DFT results

DFT (r2SCAN) run on K₆Ge₂O₇ (space group P2₁/c) finished: V/N = 18.2 Å³ per atom
r2SCAN+U+rVV10 run on MoBr3 (space group P63/mcm), at 300 K finished: κ-weighted median phonon group velocity for transport along the most conductive direction = 2.6 km/s, median lifetime of phonons carrying heat along the best-conducting direction = 6.5 ps
DFT (r2SCAN) run on Sr6CuRu2O12 (space group C2/m), at 300 K finished: phonon frequency at 50% of cumulative κ_lat (grain size 100 nm) = 68 1/cm, phonon frequency at 90% of cumulative κ_lat (grain size 100 nm) = 328 1/cm
DFT (r2SCAN) run on indium pyrosilicate (space group Fd-3m), at 600 K finished: median mean free path Λ of thermal energy carriers = 0.86 nm, median speed of heat-carrying phonons = 2.9 km/s, median relaxation time τ of the heat carriers = 0.37 ps
DFT (r2SCAN) run on LaIr2Si2 (space group I4/mmm) finished: 1D u_rms(La) at 0 K = 0.033 Å, 1D u_rms(Ir) at 0 K = 0.027 Å, 1D u_rms(Si) at 0 K = 0.045 Å
hybrid DFT (HSE06) run on BiSb₇Te₁₂ (space group C2/m), free holes finished: largest ratio of power factor to scattering time at 300 K = 17 ×10¹⁰ W/(m K² s), largest ratio of power factor to scattering time at 600 K = 38 ×10¹⁰ W/(m K² s), largest ratio of power factor to scattering time at 900 K = 57 ×10¹⁰ W/(m K² s)
r2SCAN + SOC run on SnRhSbO₆ (space group P4₂nm) (remark: The undoped crystal's own electrons and holes change the coefficient by 10 μV/K or more up to 10¹⁸ per cm³ at 900 K, and the second set's often at heavier doping and lower temperature too. Those values hang on the gap, and on giving electrons and holes the same relaxation time. r2SCAN usually makes a gap too narrow. HSE06 gives these bands a gap of 2.64 eV; The holes are so heavy that they may hop rather than move in bands, which the calculation assumes) finished: intrinsic carrier density at 900 K = 1.5e+17 per cm³
hybrid DFT (HSE06) run on calcium metavanadate (space group C2/m) finished: high-frequency dielectric constant = 3.50, refr. index = 1.87, birefringence Δn = 0.176, below-gap reflectance = 0.092, electronic polarizability = 13.8 Å³ per formula unit
r2SCAN + SOC run on HfScCuS₄ (space group Imma), CB electrons (remark: The undoped crystal's own electrons and holes change the coefficient by 10 μV/K or more up to 10¹⁸ per cm³ at 300 K, up to 10¹⁹ at 600 K and up to 10¹⁹ at 900 K, and the second set's often at heavier doping and lower temperature too. Those values hang on the gap, and on giving electrons and holes the same relaxation time. r2SCAN usually makes a gap too narrow. HSE06 gives these bands a gap of 0.89 eV) finished: largest ratio of power factor to scattering time at 300 K = 2.1 ×10¹⁰ W/(m K² s), largest ratio of power factor to scattering time at 600 K = 11 ×10¹⁰ W/(m K² s), largest ratio of power factor to scattering time at 900 K = 26 ×10¹⁰ W/(m K² s)
r2SCAN + SOC run on lead chlorobromide (space group Pnma), free holes finished: thermopower at 300 K for a doping level of 1e+18 cm⁻³ = 659 uV/K, thermopower at 300 K for a doping level of 1e+19 cm⁻³ = 461 uV/K, thermopower at 300 K for a doping level of 1e+20 cm⁻³ = 269 uV/K, thermopower at 300 K for a doping level of 1e+21 cm⁻³ = 113 uV/K
r2SCAN+rVV10 and r2SCAN run on PNF2 (space group Cmc21) finished: electron Fröhlich parameter α_e = 1.32, polaronic binding energy of a conduction electron = 140 meV, electron polaron effective mass = 0.73 m_0, average LO phonon energy = 104 meV
DFT (r2SCAN) run on Zn₃Cs₂O₄ (space group Ibam) finished: phonon cut-off frequency ν_max = 564 1/cm, highest zone-center longitudinal optical phonon frequency = 555 1/cm, ⟨ω_ph⟩ = 241 1/cm, Debye temperature from the mean phonon frequency = 462 K, widest phononic band gap = 31 1/cm, zero-point energy = 44.7 meV/atom